Computed values

1. Tl2Ru2O7 (Fd-3m): r2SCAN+DMFT at 600 K, paramagnetic, with an assumed rate for phonons resistivity at 600 K by DMFT 247 μΩ cm, Seebeck coefficient at 600 K by DMFT 13.6 μV/K
2. Cs2Se3 (Cmc21): optB86b-vdW energy of formation -0.90 eV/atom
3. MgNiAs2O7 (P21/c), (102) slab: r2SCAN+U surface energy 0.93 J/m2
4. Sr3Nb2O7 (Cmcm): r2SCAN net moment 0.00 μB/atom